First-principles data

- CHf4N in Cmmm, (010) face, 11.4 Å film: DFT (PBE) electronic density of states near the Fermi level (within about 0.2 eV) 0.743 states/eV per atom
- PtAl in P4/mmm, (110) surface, 4.5 Å film: DFT (PBEsol) electronic density of states near the Fermi level (within about 0.2 eV) 0.388 states/eV per atom